Computed values

## amorphous SiO2 film surface with an areal OH density of 4.1/nm², MoF6 adsorbed on a full inhibitor layer of bis(dimethylamino)dimethylsilane (bound by SiMe2(NMe2)2 + H* → SiC4H12N* + C2H7N; 2.1 per nm²), lateral cell area: 1.45 nm²
r2SCAN+rVV10 results
remark: not checked against measurements; one patch of a glass that a learned potential made; the slab has a lower form
adsorption energy for molecular (undissociated) adsorption, negative if favorable: -0.64 eV